| Formula | Case | Method | Remark | Result |
|---|---|---|---|---|
| a-SiO2 (4.1 OH/nm²) | those unreacted O-H bonds that were held in place (4 per cell) around the step O-H* + SiCl4 → O-SiCl3* + HCl, 1.5 nm² cell | finite-field PBEsol | not checked against measurements; one small patch, and a learned potential made the glass; another conformer than in r2SCAN+rVV10; each bond is taken as a local mode | total infrared stretching intensity before the reaction step, polarised perpendicular to the surface 33 km/mol |
| bare Si0.5Ge0.5(100), with buckled dimers (p(2×2)) | O atom (bonded to O, and to Ge of the surface) of intact adsorbed O2, coverage 0.82 per nm² | r2SCAN on r2SCAN+rVV10 geometries | one random arrangement of the alloy; at best metastable, as a reacted form is lower | ground-state QTAIM charge of O -0.56 e |